Simulation summary

an interstitial Co atom in amorphous SiOC with 9% C and no H (charge q = +1, average of all cells) was studied in HSE06 on r2SCAN geometries (remark: not checked against measurements; the glass is a bond-switching model), where its migration barrier over 10 Å from the lowest-energy site equals 0.88 eV.

an additional nickel atom in an amorphous SiBCN matrix containing 8% hydrogen (charge q = 0, average of all cells) was studied in r2SCAN+rVV10 on r2SCAN geometries (remark: not checked against measurements; the glass is a bond-switching model; the guest binds to a flaw of the glass in some cells; a lower path may be missing), where its migration barrier over 10 Å from the lowest-energy site equals 2.78 eV.

interstitial Ir in OH-containing a-SiO2 at one OH group per six Si (charge q = 0, average of all cells) was studied in r²SCAN (remark: not checked against measurements; the glass is a bond-switching model; a lower path may be missing), where its migration barrier over 10 Å from the lowest-energy site equals 2.58 eV.

an extra Li atom in amorphous GeS2 (charge +1, mean over cells) was studied in PBEsol on r2SCAN geometries (remark: not checked against measurements; a learned potential made the glass; the guest binds to a flaw of the glass in some cells), where its migration barrier over 10 Å from the lowest-energy site equals 0.34 eV.

Within PBEsol on r2SCAN geometries, amorphous Al3O3N with one added W atom (charge q = +3, average of all cells) (remark: not checked against measurements; a learned potential made the glass; an electronic state is unsure) is found to have a migration barrier over 10 Å from the lowest-energy site of 5.08 eV.

amorphous Zr2Al2O7 with one added W atom (charge q = +5, average of all cells) was studied in r²SCAN (remark: not checked against measurements; a learned potential made the glass; a saddle is unconfirmed; a lower path may be missing), where its migration barrier over 10 Å from the lowest-energy site equals 8.01 eV.

an extra molybdenum atom in a low-density model of amorphous SiO2 (charge q = 0, average of all cells) was studied in r²SCAN (remark: not checked against measurements; the glass is a bond-switching model; an electronic state is unsure), where its migration barrier over 10 Å from the lowest-energy site equals 2.03 eV.

Within PBEsol on r2SCAN geometries, an extra Ir atom in amorphous Nb2O5 (charge +3, mean over cells) (remark: not checked against measurements; a learned potential made the glass; a lower path may be missing; a saddle is unconfirmed; the glass settles at the lowest site, which raises the barrier) is found to have a migration barrier over 10 Å from the lowest-energy site of 2.88 eV.

amorphous SiO2 with one added Au atom (charge q = +1, average of all cells) was studied in HSE06 on r2SCAN geometries (remark: the same calculation in r2SCAN missed its lab check; a learned potential made the glass), where its migration barrier over 10 Å from the lowest-energy site equals 0.82 eV.

Within HSE06 on r2SCAN geometries, an extra Ni atom in OSG (SiCOH) with a methyl group on every Si (charge q = 0, average of all cells) (remark: not checked against measurements; the glass is a bond-switching model) is found to have a migration barrier over 10 Å from the lowest-energy site of 1.28 eV.

Within HSE06 on r2SCAN geometries, amorphous In2O3 with one added Ca atom (charge q = +2, average of all cells) (remark: not checked against measurements; a learned potential made the glass) is found to have a migration barrier over 10 Å from the lowest-energy site of 2.73 eV.

a single Ni interstitial in borosilicate glass containing four B per 15 Si atoms (charge q = +1, average of all cells) was studied in HSE06 on r2SCAN geometries (remark: not checked against measurements; the glass is a bond-switching model), where its migration barrier over 10 Å from the lowest-energy site equals 0.67 eV.

Within PBEsol on r2SCAN geometries, an interstitial Ir atom in amorphous SiOC with 9% C and no H (charge q = +1, average of all cells) (remark: not checked against measurements; the glass is a bond-switching model) is found to have a migration barrier over 10 Å from the lowest-energy site of 3.79 eV.

an extra Rh atom in amorphous SiO2 of low density (charge 0, mean over cells) was studied in PBEsol on r2SCAN geometries (remark: not checked against measurements; the glass is a bond-switching model), where its migration barrier over 10 Å from the lowest-energy site equals 1.39 eV.

amorphous Si4O5N2 with one added Rh atom (charge q = 0, average of all cells) was studied in HSE06 on r2SCAN geometries (remark: not checked against measurements; a learned potential made the glass), where its migration barrier over 10 Å from the lowest-energy site equals 2.67 eV.

an extra W atom in fluorosilicate glass (SiOF) with 7% F (charge q = 0, average of all cells) was studied in HSE06 on r2SCAN geometries (remark: not checked against measurements; the glass is a bond-switching model; a lower path may be missing; an electronic state is unsure), where its migration barrier over 10 Å from the lowest-energy site equals 2.81 eV.

Within r2SCAN+rVV10 on r2SCAN geometries, amorphous GeO2 with one added Ru atom (charge q = +1, average of all cells) (remark: not checked against measurements; a learned potential made the glass; an electronic state is unsure) is found to have a migration barrier over 10 Å from the lowest-energy site of 1.96 eV.

an excess Co atom dissolved in P-doped SiO2 glass with P:Si of 1:8 (charge q = 0, average of all cells) was studied in DD-PBE0 on r2SCAN geometries (remark: not checked against measurements; the glass is a bond-switching model; a lower path may be missing; an electronic state is unsure), where its migration barrier over 10 Å from the lowest-energy site equals 2.99 eV.

amorphous Al2O3 with one added Pt atom (charge q = 0, average of all cells) was studied in r²SCAN (remark: not checked against measurements; a learned potential made the glass), where its migration barrier over 10 Å from the lowest-energy site equals 3.28 eV.

an extra Ni atom in amorphous Ta3N5 (charge 0, mean over cells) was studied in r2SCAN+rVV10 on r2SCAN geometries (remark: not checked against measurements; a learned potential made the glass; charge or spin leaves the guest in some cells; an electronic state is unsure), where its migration barrier over 10 Å from the lowest-energy site equals 1.58 eV.

amorphous WO3 with one added In atom (charge q = +3, average of all cells) was studied in r²SCAN (remark: not checked against measurements; a learned potential made the glass; may be too low, as a lower state was found), where its migration barrier over 10 Å from the lowest-energy site equals 2.56 eV.

Within PBEsol on r2SCAN geometries, amorphous Ga2O3 with one added Ni atom (charge q = +2, average of all cells) (remark: not checked against measurements; a learned potential made the glass) is found to have a migration barrier over 10 Å from the lowest-energy site of 2.50 eV.

an extra Ni atom in amorphous TiSi2O6 (charge 0, mean over cells) was studied in r2SCAN+rVV10 on r2SCAN geometries (remark: not checked against measurements; a learned potential made the glass; an electronic state is unsure), where its migration barrier over 10 Å from the lowest-energy site equals 1.48 eV.

Within DD-PBE0 on r2SCAN geometries, an extra Sc atom in organosilicate glass (SiCOH) with one methyl group to three Si (charge +1, mean over cells) (remark: not checked against measurements; the glass is a bond-switching model; a saddle is unconfirmed; an electronic state is unsure) is found to have a migration barrier over 10 Å from the lowest-energy site of 2.94 eV.

amorphous La2Si2O7 with one added Mo atom (charge q = +4, average of all cells) was studied in r2SCAN+rVV10 on r2SCAN geometries (remark: not checked against measurements; a learned potential made the glass; a saddle is unconfirmed; a lower path may be missing), where its migration barrier over 10 Å from the lowest-energy site equals 5.96 eV.

amorphous Al2O3 with one added Fe atom (charge q = +2, average of all cells) was studied in DD-PBE0 on r2SCAN geometries (remark: not checked against measurements; a learned potential made the glass; the glass settles at the lowest site, which raises the barrier), where its migration barrier over 10 Å from the lowest-energy site equals 2.91 eV.

amorphous WO3 with one added Zn atom (charge q = +2, average of all cells) was studied in r²SCAN (remark: not checked against measurements; a learned potential made the glass; may be too low, as a lower state was found; a lower path may be missing), where its migration barrier over 10 Å from the lowest-energy site equals 1.51 eV.

amorphous GeS2 with one added Al atom (charge q = 0, average of all cells) was studied in r²SCAN (remark: not checked against measurements; a learned potential made the glass; charge or spin leaves the guest in some cells; the guest binds to a flaw of the glass in some cells; a lower path may be missing), where its migration barrier over 10 Å from the lowest-energy site equals 2.99 eV.

Within r²SCAN, amorphous Sc2O3 with one added Na atom (charge q = +1, average of all cells) (remark: not checked against measurements; a learned potential made the glass; a lower path may be missing) is found to have a migration barrier over 10 Å from the lowest-energy site of 1.95 eV.

amorphous CaMgSi2O6 with one added Rh atom (charge q = 0, average of all cells) was studied in DD-PBE0 on r2SCAN geometries (remark: not checked against measurements; a learned potential made the glass; a lower path may be missing), where its migration barrier over 10 Å from the lowest-energy site equals 1.86 eV.

Within PBEsol on r2SCAN geometries, an extra Mo atom in amorphous SrTiO3 (charge 0, mean over cells) (remark: not checked against measurements; a learned potential made the glass; a saddle is unconfirmed) is found to have a migration barrier over 10 Å from the lowest-energy site of 3.83 eV.

Within r²SCAN, amorphous GeSe with one added Ir atom (charge q = 0, average of all cells) (remark: not checked against measurements; a learned potential made the glass; charge or spin leaves the guest in some cells; a saddle is unconfirmed; a lower path may be missing) is found to have a migration barrier over 10 Å from the lowest-energy site of 2.69 eV.